Formula & Symmetry & System & Theory & Remark & Formation enthalpy [eV] \\
\hline
trigonal MoW3Se2Te6 & P3m1, #156 & neutral point defect W_i, 36-atom supercell, referenced to the pure elements & PET-OMat-S (machine-learned potential) & doubtful: it includes the strain energy of another functional's geometry & 3.51 \\
cubic AlGaFe2 & Fm-3m, #225 & neutral point defect v_Al, 32-atom supercell, referenced to the pure elements & PET-OMat-S (machine-learned potential) & - & 1.94 \\
hexagonal GaHf4C2Se & P-6m2, #187 & neutral point defect v_Hf (site 1 of 2), 32-atom supercell, referenced to the pure elements & MACE-MPA-0 (machine-learned potential) & - & 3.57 \\
UAsS & P4/nmm & neutral As vacancy, 24-atom cell, from the pure elements & DFT (PBEsol) & - & 1.37 \\
orthorhombic Al6Ni5Pt & Pmmm, #47 & neutral point defect v_Al (next to 6 Al and 8 Ni), 24-atom supercell, referenced to the pure elements & r2SCAN meta-GGA & - & 2.85 \\
monoclinic GaIn7As5Sb3 & Pm, #6 & neutral point defect v_As (site 5 of 5), 32-atom supercell, referenced to the pure elements & DFT (PBEsol) & - & 2.14 \\
trigonal Pb3SSeTe & P3m1, #156 & neutral point defect v_Te (site 2 of 2), 36-atom supercell, referenced to the pure elements & PET-OMat-S (machine-learned potential) & - & 1.76 \\
tetragonal RhNb14Ta & P4/mmm, #123 & neutral point defect Rh_Nb (site 5 of 5), 32-atom supercell, referenced to the pure elements & HSE06 hybrid DFT & doubtful: it includes the strain energy of another functional's geometry & -1.17 \\